Computed values

Calculations on ScAgSrS₃ in P2₁/m, monoclinic with r2SCAN yield a single-axis rms displacement u_rms (Ag, 0 K) of 0.050 Å, a single-axis rms displacement u_rms (Sr, 0 K) of 0.046 Å, a single-axis rms displacement u_rms (Sc, 0 K) of 0.048 Å and a single-axis rms displacement u_rms (S, 0 K) of 0.053 Å.

With r2SCAN, we obtain for Zn₂Ca₃P₄ in C2/m, monoclinic a single-axis rms displacement u_rms (Ca, 0 K) of 0.052 Å, a single-axis rms displacement u_rms (Zn, 0 K) of 0.046 Å and a single-axis rms displacement u_rms (P, 0 K) of 0.052 Å.